Formula; Case; Method; Remark; Total carbon spin population [electrons]; Total iridium spin population [electrons]; Total silicon spin population [electrons]
4H-SiC; Ir_{i} center, 4H stacking, Q = +2 e, electron spin 1/2, symmetry ≈ Cs; PBEsol on HSE06 geometries; "this charge is never the stable one; sensitive to the k-mesh"; 0.31; 0.37; 0.33